With PBE0-D3(BJ)/SMD//B3LYP-D4 with 12 explicit outer waters, we obtain for the loss of H⁺ from [MoO(OH)(H2O)4]²⁺ to form [MoO(OH)2(H2O)3]⁺ in aqueous solution (remark: the same calculation in ωB97M-V/SMD missed its lab check; the method's mean absolute error on like measurements is 2.2 log units) a pKa at 25 °C of -1.4.
Calculations on the solution-phase equilibrium [Ti(OH)3(H2O)3]⁺ ⇄ [Ti(OH)4(H2O)2] + H⁺ (solvent: water) with r2SCAN-D4/SMD//B3LYP-D4 with 12 explicit outer waters (remark: the same calculation in ωB97M-V/SMD missed its lab check; the method's mean absolute error on like measurements is 2.6 log units) yield a pKa at 25 °C of 6.0.
With ωB97M-V/SMD//B3LYP-D4 with no outer waters and a literature proton hydration energy, we obtain for the acid ionization [MoO2(C2H4NO2)(C2H5NO2)(OH)](aq) ⇌ H⁺(aq) + [MoO3(C2H4NO2)(C2H5NO2)]⁻(aq) (ligand, in any protonation state: glycinate) (remark: this method missed its lab check; the method's mean absolute error on like measurements is 4.1 log units) a pKa at 25 °C of 5.1 and a standard Gibbs energy of reaction at 25 °C of 28.8 kJ/mol.
With ωB97M-V/SMD//B3LYP-D4 with no outer waters and a literature proton hydration energy, we obtain for the loss of H⁺ from [RuF(OH)(H2O)4]²⁺ to form [RuF(OH)2(H2O)3]⁺ in aqueous solution (remark: this method missed its lab check; the method's mean absolute error on like measurements is 4.1 log units) a pKa at 25 °C of -9.4 and a standard Gibbs energy of reaction at 25 °C of -53.7 kJ/mol.
With PBE0-D3(BJ)/SMD//B3LYP-D4 with 12 explicit outer waters, we obtain for the reaction [SbF3(OH)]⁻ + H2O ⇌ [SbF3(OH)2]²⁻ + H⁺ in aqueous solution (remark: the same calculation in ωB97M-V/SMD missed its lab check; the method's mean absolute error on like measurements is 2.2 log units) a pKa at 25 °C of 8.5.
Calculations on the aqueous equilibrium [VCl(H2O)5]²⁺ ⇌ [VCl(OH)(H2O)4]⁺ + H⁺ with r2SCAN-D4/SMD//B3LYP-D4 with 12 explicit outer waters (remark: the same calculation in ωB97M-V/SMD missed its lab check; the method's mean absolute error on like measurements is 2.6 log units) yield a pKa at 25 °C of -1.5.
Calculations on the aqueous equilibrium [Ru(NH3)5(H2O)]³⁺ ⇌ [Ru(NH3)5(OH)]²⁺ + H⁺ with r2SCAN-D4/SMD//B3LYP-D4 with 12 explicit outer waters (remark: the same calculation in ωB97M-V/SMD missed its lab check; the method's mean absolute error on like measurements is 2.6 log units) yield a pKa at 25 °C of -0.2.
With r2SCAN-D4/SMD//B3LYP-D4 with no outer waters and a literature proton hydration energy, we obtain for H⁺ release from aqueous [Ba(OH)(H2O)7]⁺ with elimination of H2O to form dissolved [Ba(OH)2(H2O)5] (remark: the same calculation in ωB97M-V/SMD missed its lab check; the method's mean absolute error on like measurements is 4.0 log units) a pKa at 25 °C of 16.4.
Calculations on the acid ionization [Ti(C2H4NO2)(OH)3(H2O)](aq) ⇌ H⁺(aq) + [TiO(C2H4NO2)(OH)2(H2O)]⁻(aq) (ligand, in any protonation state: glycinate) with ωB97M-V/SMD//B3LYP-D4 with no outer waters and a literature proton hydration energy (remark: this method missed its lab check; the method's mean absolute error on like measurements is 4.1 log units) yield a pKa at 25 °C of 6.9 and a standard Gibbs energy of reaction at 25 °C of 39.3 kJ/mol.
Calculations on the loss of H⁺ from [Bi(OH)(H2O)5]²⁺ to form [Bi(OH)2(H2O)4]⁺ in aqueous solution with PBE0-D3(BJ)/SMD//B3LYP-D4 with 12 explicit outer waters (remark: the same calculation in ωB97M-V/SMD missed its lab check; the method's mean absolute error on like measurements is 2.2 log units) yield a pKa at 25 °C of 0.1.
Calculations on the acid ionization [Ru(OH)3(H2O)3](aq) ⇌ H⁺(aq) + [Ru(OH)4(H2O)2]⁻(aq) with r2SCAN-D4/SMD//B3LYP-D4 with 12 explicit outer waters (remark: the same calculation in ωB97M-V/SMD missed its lab check; the method's mean absolute error on like measurements is 2.6 log units) yield a pKa at 25 °C of 6.3.
With ωB97M-V/C-PCM//B3LYP-D4 with no outer waters and a literature proton hydration energy, we obtain for the aqueous equilibrium C9H7NO ⇌ C9H6NO⁻ + H⁺ (ligand, in any protonation state: 8-hydroxyquinolinate) (remark: the same calculation in ωB97M-V/SMD missed its lab check) a pKa at 25 °C of 16.6.